DFT results

| Crystal | Space group | System | Functional | Result |
|---|---|---|---|---|
| Sc2AgGa2 | P4/mbm, tetragonal | - | DFT-r2SCAN | formation energy -0.58 eV/atom |
| TaNbCo3Al3 | P4mm, tetragonal | biaxial ε∥ = +2%, (001) plane | DFT-r2SCAN | strain normal to the (001) plane -2.539 % |